DFT results

- WMoS$_4$ (Cmm2), 2D sheet, 1 layer: BEEF-vdW E$_{vac}$ − E$_{VBM}$ 6.14 eV
- SrLaCuTe$_3$ (0 1 0) surface (P2$_1$/m), 8.7 Å film: vdW-DF-cx E$_{vac}$ − E$_{VBM}$ 4.74 eV
- SnZrO$_3$ (R-3), 2D sheet, 3 layers: TASK E$_{vac}$ − E$_{VBM}$ 5.24 eV
- LiSeAsS (0 1 0) surface (Cm), 7.9 Å film: HSE06 E$_{vac}$ − E$_{VBM}$ 5.65 eV
- HgZn$_2$Se$_2$Te (11-20) surface (P3m1), 6.3 Å film: BLYP+D3 E$_{vac}$ − E$_{VBM}$ 5.23 eV
- Ba$_2$Se$_3$ (1 1 0) surface (I4$_1$md), 10.7 Å film: GGA-PBEsol E$_{vac}$ − E$_{VBM}$ 4.71 eV
- BeZn$_4$Se$_3$Te$_2$ (1 0 0) surface (Imm2), 6.1 Å film: MS-PBEl E$_{vac}$ − E$_{VBM}$ 5.27 eV
- InAl2P2As, (100) film, about 8 Å thick (on the ordered crystal's own axes), with N for the outermost As: HSE06 E$_{vac}$ − E$_{VBM}$ 5.66 eV
- BeZnTe$_2$ (11-20) surface (P3m1), 10.3 Å film: r2SCAN+rVV10 E$_{vac}$ − E$_{VBM}$ 5.51 eV
- HfS2Br2 (C2/m), sheet, 1 layer: SCAN+rVV10 E$_{vac}$ − E$_{VBM}$ 6.38 eV
- Rb$_3$AuSn$_4$ (1 0 0) surface (Pmmn), 10.6 Å film: r2SCAN+D3(BJ) E$_{vac}$ − E$_{VBM}$ 3.05 eV
- AsSe$_2$ (C2/m), 2D sheet, 2 layers: HSE06+D3 E$_{vac}$ − E$_{VBM}$ 5.35 eV
- HfO2 (P42/nmc), (100) surface, 5.3 Å film: GGA-PBEsol (remark: doubtful: the cell's symmetry or starting geometry may have kept it from a lower structure) E$_{vac}$ − E$_{VBM}$ 4.62 eV
- PtS2 (Pbca), sheet, 3 layers: rev-vdW-DF2 E$_{vac}$ − E$_{VBM}$ 5.51 eV
- K$_2$OsO$_2$Cl$_4$ (1 0 1) surface (I4/mmm), 21.7 Å film: LDA E$_{vac}$ − E$_{VBM}$ 6.04 eV
- RuSeTe (0 0 1) surface (P2$_1$3), 6.2 Å film: GGA-PBEsol E$_{vac}$ − E$_{VBM}$ 4.81 eV